DFT results

When orthorhombic GaTaO₄ (#30) (at 300 K) is calculated with r²SCAN, the median free path (heat carriers) is 41 nm, the median speed (heat carriers) is 3.0 km/s and the median lifetime (heat carriers) is 10 ps.
When orthorhombic Ca₃Pd₄Ge₄ (#71) (at 300 K) is calculated with r²SCAN, the median free path (heat carriers) is 26 nm, the median speed (heat carriers) is 2.2 km/s and the median lifetime (heat carriers) is 11 ps.